Calculated properties

formula & case & method & remark & result \\
\hline
B on Si's site with added H near the interface of pseudomorphic Si0.75Ge0.25 on Si(001) & 7.5 Å into the Si from interface 1 & HSE & one site in one model; the passivant doesn't stay bonded at the defect & total spin moment in charge state -2 0.00 μB \\
O interstitial defect in the vicinity of the monoclinic HfO$_2$(001)/a-SiO$_2$ interface & 5.1 Å into the monoclinic HfO2 from interface 2, bonded to 3 Hf + 1 O at charge +2, bonded to 3 Hf at charge -2 & HSE & one site in one model; the defect moves or rebonds away from this site & total spin moment in charge state 0 0.00 μB; minimum bond length at the O atom (O–Hf bond), charge state 0 2.041 Å; intrinsic atomic orbital (IAO) partial charge of O in charge state 0 -0.76 e \\
gallium dangling bond bonded to three N with Ge substituted for the gallium atom, near the interface of Si$_3$N$_4$ on the polar faces of GaN & 0.6 Å into the GaN from interface 1, the Ga face, (0001), of GaN against Si3N4 & HSE & one site in one model & total spin moment in charge state +1 1 μB; minimum bond length at the Ge atom (Ge–N bond), charge state +1 1.899 Å; intrinsic atomic orbital (IAO) partial charge of Ge in charge state +1 0.93 e; maximum on-site spin moment from Hirshfeld partitioning, on Ge, charge state +1 0.48 μB \\
interstitial H near the interface of SiO2 on relaxed Si0.25Ge0.75(001) & 0.4 Å into the Si0.25Ge0.75 from interface 1, bonded to 2 Si at charge +1, bonded to 1 Si at charge -1 & HSE & one site in one model; its rebonding leaves an atom further out short of a bond & total spin moment in charge state -1 0.00 μB; minimum bond length at the H atom (H–Si bond), charge state -1 1.520 Å; intrinsic atomic orbital (IAO) partial charge of H in charge state -1 -0.19 e \\
P on Si's site with added H near the interface of SiO2 on Si(001) & 2.7 Å into the Si from interface 1 & HSE & one site in one model; its depth differs with its charge & total spin moment in charge state +1 1 μB; maximum on-site spin moment from Hirshfeld partitioning, on Si, charge state +1 0.43 μB \\
H atom in an interstitial position near the boundary between orthorhombic Hf$_{0.5}$Zr$_{0.5}$O$_2$(100) and amorphous SiO$_2$ & 1.8 Å into the amorphous SiO2 from interface 1, bonded to 1 O at charge +1, bonded to 1 Si at charge -1 & HSE & one site in one model; the H stays a proton, with its electrons on the stack's own atoms & total spin moment in charge state 0 1 μB; minimum bond length at the H atom (H–O bond), charge state 0 0.971 Å; intrinsic atomic orbital (IAO) partial charge of H in charge state 0 0.41 e; maximum on-site spin moment from Hirshfeld partitioning, on Hf, charge state 0 0.42 μB \\
O_i near the a-HfO$_2$/a-Al$_2$O$_3$ interface & 1.5 Å into the amorphous Al2O3 from interface 1, bonded to 2 O at charge +2, bonded to 2 Al + 1 Hf at charge -2 & HSE & one site in one model & total spin moment in charge state -2 0.00 μB; minimum bond length at the O atom (O–Al bond), charge state -2 1.791 Å; intrinsic atomic orbital (IAO) partial charge of O in charge state -2 -0.88 e \\
interstitial H atom close to the interface of amorphous Al$_2$O$_3$ with single-layer MoS$_2$ & 0.4 Å into the amorphous Al2O3 from interface 1, bonded to 1 O at charge +1, bonded to 1 S at charge -1 & HSE06+D3(BJ) & one site in one model & total spin moment in charge state +1 0.00 μB; minimum bond length at the H atom (H–O bond), charge state +1 0.964 Å; intrinsic atomic orbital (IAO) partial charge of H in charge state +1 0.39 e \\